{"compound": "Bi2F12Zn", "space_group": "P-1, #2", "system": "2D form, thickness 1 layer", "method": "SevenNet-0+D3(BJ) (machine-learned potential)", "formation energy per atom [eV/atom]": -1.9}
{"compound": "N2NbY", "space_group": "P63/mmc, #194", "method": "PBEsol", "formation energy per atom [eV/atom]": -1.6}
{"compound": "P2ScZr", "space_group": "R-3m, #166", "method": "HSE06", "remark": "doubtful: it includes the strain energy of another functional's geometry", "formation energy per atom [eV/atom]": -1.6}
{"compound": "Au7Ca3Pd2", "space_group": "C2/m, #12", "method": "HSE06", "remark": "doubtful: it includes the strain energy of another functional's geometry", "formation energy per atom [eV/atom]": -0.6}
{"compound": "LiO2", "space_group": "Pbca", "method": "MACE-MPA-0 (machine-learned potential)", "remark": "doubtful: it relaxed to a cell whose proportions differ from the given one's by over 8%", "formation energy per atom [eV/atom]": -1.0}
{"compound": "CsNa2H3", "space_group": "Immm", "method": "HSE06", "formation energy per atom [eV/atom]": -0.2}
{"compound": "CaGa6Pd4", "space_group": "P-6m2, #187", "method": "r2SCAN+rVV10", "remark": "doubtful: it includes the strain energy of another functional's geometry", "formation energy per atom [eV/atom]": -0.6}
{"compound": "C2GePbY6", "space_group": "Fm-3m, #225", "method": "HSE06", "remark": "doubtful: it includes the strain energy of another functional's geometry", "formation energy per atom [eV/atom]": -0.7}
{"compound": "Ga3In2NiY3", "space_group": "P-62m, #189", "method": "HSE06", "remark": "doubtful: it includes the strain energy of another functional's geometry", "formation energy per atom [eV/atom]": -0.6}
{"compound": "AlKSe2", "space_group": "C2/c, #15", "method": "HSE06", "formation energy per atom [eV/atom]": -1.3}
{"compound": "ordered Mg0.5Hg0.5S", "space_group": "Cm, #8", "method": "PET-MAD-S 1.6 (machine-learned potential)", "formation energy per atom [eV/atom]": -0.9}
{"compound": "AlInO3", "space_group": "R3c, #161", "method": "HSE06", "formation energy per atom [eV/atom]": -2.3}